Calculated properties

Task: estimate the PBE result for a tin-for-indium substitution (SnIn) in AlInAsSb (No. 160) (1 out of 7).
Answer: a 4.412 angstrom, unit cell dimension c 21.46 angstrom, doped-site bond distance d_avg, averaged over the 4 nearest neighbours 2.791 angstrom and volume change per atom 0.992 %

Task: estimate the PBEsol result for the (100) surface of Cu2NI (C2) (7.0 Å film).
Answer: surface formation energy 0.41 J m⁻²

Q: What does MACE-MPA-0 (machine-learned potential) give for PbCdO2 (010) (No. 11) (thickness t = 6.0 Å)?
A: The surface formation energy is 0.38 J m⁻².

Task: estimate the GFN1-xTB (tight binding) result for In2Ga3AlN6 (P3m1).
Answer: bulk modulus B_0 90 GPa

Task: estimate the LDA result for a two-dimensional structure of GaSe (No. 187) (3L).
Answer: E_vac − E_CBM 4.17 eV
Experimentally, GaSe (phase not stated) has an electron affinity of 3.35 eV.

Q: What does EAM (force field) give for Al5Mo (10-10) (No. 182) (thickness t = 12.8 Å)?
A: The surface formation energy is 1.33 J m⁻².

Q: What does HSE06 give for a sheet of HfSSe (P3m1) (3 layers)?
A: The calculated energy band gap is 1.31 eV.

Task: estimate the PBEsol result for AgCuAl (P3m1).
Answer: average volume per atom 14.5 Å^3/atom

Q: What does PBE+D3(BJ) give for ReW2MoTe8 (Pm)?
A: The average distance between W and its 8 nearest neighbours is 2.781 angstrom and the average distance between Re and its 8 nearest neighbours is 2.769 angstrom.

Q: What does PET-OMat-S (machine-learned potential) give for a neutral As interstitial in Al2PAs (R3m) (28-atom cell, from the pure elements)?
A: The defect formation energy is 3.19 eV.

Q: What does LDA give for InPt2As (100) (No. 31) (thickness t = 5.5 Å)?
A: The surface formation energy is 1.37 J m⁻².

Q: What does PBE give for a neutral Si vacancy (site 6 of 6) in Si6CGe5 (P3m1) (36-atom cell)?
A: The maximum host-atom displacement is 0.316 angstrom.